Calculated properties

1. Sr2AgGa (Amm2), Ba substituting for Sr (next to 4 Ag and 3 Ga), 1 in 12: r²SCAN+D4 ΔE_sub 0.1 eV
2. V4AgGaC2 (P-6m2), (11-20)-oriented surface, 7.2-Å-thick slab: HSE12 workfunction 3.6 eV
3. LaAg3In2 (P6_3/mmc), (10-10)-oriented surface, 4.1-Å-thick slab: HSE06 (remark: doubtful: it includes the strain energy of another functional's geometry) surface energy 0.8 J/m2
4. stannite Cu2ZnGeSe4 (I-42m): r²SCAN0 (remark: doubtful) computed maximum gap around the Fermi energy 1.856 eV; vs expt.: Cu2ZnGeSe4 (phase not stated): band gap 1.6 eV (direct)
5. YAgS2 (P2/m): SevenNet-0 (machine-learned potential) (remark: without LO-TO splitting) highest phonon wavenumber at q = 0 (without LO–TO splitting) 296 cm-1
6. Mg3VRh4 (R-3m), (10-10)-oriented surface, 6.2-Å-thick slab: HSE06 workfunction 4.0 eV
7. Ba3CoTa2O9 (P-3m1), neutral Ba vacancy (site 1 of 2), 30-atom cell: PBEsol electronic density of states near the Fermi level (within about 0.4 eV) 0.234 states/eV per atom, near-E_F spin polarization -88.68 %, total spin moment per cell 8 μB, maximum local spin moment 2.818 μB
8. BaGeAs2 (I-42d): PBEsol G_H 18.19 GPa, Hill-averaged Young's modulus 47.86 GPa, elastic stiffness c11 91.85 GPa, elastic stiffness c12 48.24 GPa, elastic stiffness c13 25.67 GPa, elastic stiffness c33 44.84 GPa
9. Mg2GaAlIn2O8 (Cm): HSE06 computed band gap 3.6 eV
10. LaNi2Zn5 (Immm): r²SCAN+rVV10 electronic density of states near the Fermi level (within about 0.2 eV) 0.510 states/eV per atom
11. K4HgP2 (R-3m), (11-20)-oriented surface, 14.0-Å-thick slab: r2SCAN mean nearest-neighbor separation 2.864 angstrom, film thickness (nucleus to nucleus) 11.33 angstrom, shortest interatomic distance d_min 2.392 angstrom
12. CaIrO3 (Pnma), (001) surface, 7.9 Å film: HSE06 electronic density of states near the Fermi level (within about 0.2 eV) 0.346 states/eV per atom